V₂TaCrNb₂C₆ (C2, monoclinic) by r²SCAN (remark: not the ground state; doubtful: the cell and its end members may not have kept one structure) -> mixing enthalpy with respect to Imm2 VTaNbC₃ and Imm2 VCrNbC₃ 4.729 meV/atom